Simulation summary

With r²SCAN, we obtain for O16 Pt1 Zn7 (space group R$\bar{3}$) a bulk modulus K of 163 GPa.